First-principles data

gas-phase reaction WCl5(NCMe) → WCl5 + MeCN, NCMe: acetonitrile by PBE0-D3(BJ) (remark: this method missed its lab check; spin-orbit coupling is treated only roughly) -> bond dissociation enthalpy at 298 K 77.1 kJ mol⁻¹, entropy change of the reaction at 298 K and 1 bar 132 J/(mol K)
aqueous SiF₃-OSiH₃ + F⁻ reaction (Si–O cleavage, SiO₂ cluster model), 3 added explicit waters, c(etchant) = 1 mol/L, along the associative path by r2SCAN-D4/SMD//B3LYP-D4 (remark: this method missed its lab check; the change with temperature is unreliable; rough, as its top isn't a saddle) -> base-10 logarithm of the per-bond Eyring rate in s⁻¹ at 80 °C and an etchant concentration of 1 mol L⁻¹ 4.9
a parallel bilayer of GaS on H-MoTe2 with its upper layer shifted 7/12 of the cell's long diagonal from AbA AbbA stacking, sites lettered from the bottom, anions in capitals, strained to a common lattice, AbA BccB is at 1/3 by r2SCAN+rVV10 (remark: not checked against measurements) -> energy relative to AbA BccB stacking 15.84 meV per unit cell, interlayer separation measured between the facing planes of atoms 3.498 Å, potential step (top vacuum minus bottom vacuum) 48.6 mV
[WOF₃(OH)(H₂O)] in water, singlet state, distorted octahedral geometry by B3LYP-D4/C-PCM with no outer waters -> shortest W–F bond length 1.898 Å, maximum W–F bond length 1.914 Å, r(W-oxo) 1.700 Å, W–O(hydroxo) bond length 1.872 Å, bond length R(W–OH₂) 2.337 Å